CoPdO<sub>3</sub> (R-3), neutral Co self-interstitial, relative to the pure elements, supercell of 40 atoms
functional: DFT (r2SCAN)
E<sub>form</sub>: 1.03 eV

HfRe<sub>3</sub>S<sub>4</sub>Te<sub>4</sub> (R3m), neutral Te-on-Re antisite, relative to the pure elements, supercell of 24 atoms
functional: TM
remark: doubtful: it includes the strain energy of another functional's geometry
E<sub>form</sub>: 2.92 eV

InGa2Al3As6 (Pmm2), neutral As interstitial, 24-atom cell, from the pure elements
functional: WC
remark: doubtful: it includes the strain energy of another functional's geometry
E<sub>form</sub>: 2.97 eV

YFeIn<sub>5</sub> (P4/mmm), neutral Y-on-In antisite (12-fold site), relative to the pure elements, supercell of 28 atoms
functional: DFT (r2SCAN)
E<sub>form</sub>: 0.08 eV